Task: estimate the DD-RSH-CAM result for a Rb atom occupying a Cs lattice site (9-fold site) in Cs<sub>3</sub>HSe<sub>2</sub>O<sub>8</sub> in C2/m (substitution level 1/6) (remark: doubtful: the cells may differ in a second way, such as a distortion that only some of them made, so their differences needn't come from the stated change).
Answer: computed widest DOS gap near the Fermi level E<sub>F</sub> 8.854 eV and computed HOMO-LUMO gap 8.854 eV

Q: What does HSE06 give for the ZrHfO (11-20) surface in P3m1 (thickness t = 6.5 Å) (remark: doubtful: it includes the strain energy of another functional's geometry)?
A: The surface energy σ is 2.06 J/m².

Q: What does PBEsol+D3(BJ) give for a thin (100)-oriented layer of MgBa<sub>2</sub>AsSb (~10 Å thick, indexed on the ordered crystal's axes, outermost Ba replaced by Ca)?
A: The ionization energy is 3.43 eV.

Task: estimate the PBEsol result for Ti2OsRu3Si2 in Pn-3m.
Answer: computed band-gap energy 0.00 eV

Q: What does PET-OMat-S+D3(BJ) (machine-learned potential) give for a Sb atom occupying a Se lattice site in Te<sub>2</sub>Se in R3m (substitution level 1/16)?
A: The substitutional energy is 0.50 eV.

Task: estimate the PBEsol result for RuNb<sub>2</sub>Te<sub>4</sub> in C2/m.
Answer: formation energy -0.35 eV/atom

Task: estimate the SevenNet-0 (machine-learned potential) result for Mo<sub>4</sub>C<sub>3</sub> in R3m.
Answer: elastic stiffness c44 75.67 GPa, Poisson's ratio (Voigt–Reuss–Hill average) 0.389, polycrystalline longitudinal sound velocity 5.987 km/s, transverse sound velocity v<sub>t</sub> of the polycrystalline aggregate 2.548 km/s and elastic Debye temperature θ<sub>D</sub> 380.2 K

Q: What does HSE06+D3(BJ) give for a 2D sheet of VTeSe<sub>4</sub> in C2/m (2-layer stack)?
A: The ionization energy is 5.76 eV.

Q: What does r2SCAN give for an As atom occupying a S lattice site (next to 3 Sn) in Sn<sub>3</sub>ZrS<sub>4</sub>Se<sub>4</sub> in C2/m (substitution level 1/8)?
A: The lattice parameter along the a axis is 13.25 Å, the unit cell dimension b is 7.521 Å, the cell length c is 7.738 Å, the mean dopant-site bond length (CN = 3) is 2.701 Å and the ΔV/V (per-atom volumes) is 0.841 %.

Task: estimate the PBEsol result for the neutral Al vacancy in Al<sub>6</sub>Ti<sub>7</sub> in R-3m (in the titanium-rich limit, using a cell of 52 atoms).
Answer: E<sub>form</sub> 1.11 eV

Q: What does LDA give for a neutral Na antisite on the Ag site in AgNaF<sub>4</sub> in I4/mcm (supercell size: 24 atoms)?
A: The computed widest DOS gap near the Fermi level E<sub>F</sub> is 4.478 eV.

Task: estimate the HSEsol result for the (100) surface of CdSnO3 in Pnma (11.2 Å film).
Answer: electron affinity χ 4.94 eV